Simulation summary

With r²SCAN, we obtain for SiO2 in P3121 (α-quartz structure, in tension along [10-11], other stresses relaxed) (remark: the indices depend on the axes' setting, which may be turned 180° about c from the usual one) an initial modulus of elasticity of 71 GPa.

Calculations on an O vacancy in amorphous InGaZnO4 (168-atom sample no. 1) with HSE06 (relaxed in HSE06) + transition-state theory with r²SCAN prefactors (remark: a learned potential made the glass; not checked against measurements; the highest saddle's energy is only estimated) yield a log₁₀(D / cm² s⁻¹) at 100 °C for EF = E_CBM, including trapping at q = 0 of -22.9, a log₁₀(D / cm² s⁻¹) at 200 °C for EF = E_CBM, including trapping at q = 0 of -18.3, a log₁₀(D / cm² s⁻¹) at 300 °C for EF = E_CBM, including trapping at q = 0 of -15.3 and a log₁₀(D / cm² s⁻¹) at 400 °C for EF = E_CBM, including trapping at q = 0 of -13.3.

Calculations on an F atom (in F5Mo; bonded to Mo; one of 3 alike) of reacted MoF6 (split into F5Mo (on Hf and O) and F (on Hf)) on clean monoclinic HfO2(-111) slab (at a coverage of 0.76/nm²) with PBEsol ΔSCF on r²SCAN+rVV10 geometries (remark: its lab check passed, but had no case like this; other products may be lower; less sure, as electrons probably drifted into a level that the hole pulls down) yield a BE(F 1s) relative to E_vac of the surface prior to adsorption (single-line experimental calibration) of 690.30 eV.

With r²SCAN+rVV10, we obtain for the band of the symmetric Hf-Cl stretch of Cl bonded to Hf (one mode per cell) at the reacting site after the step Si-H* + HfCl4 → Si-HfCl3* + HCl on (2×1)-reconstructed Si(100) surface with each dimer atom capped by a single H (1.2 nm² per periodic cell) (remark: the product may have lower forms) a harmonic vibrational wavenumber ν̃ of 380 cm⁻¹.